DFT results

Mg3In2P4 (C2/c), at 6 GPa
functional: r²SCAN
directionally averaged hole effective mass (harmonic mean): 0.515 mₑ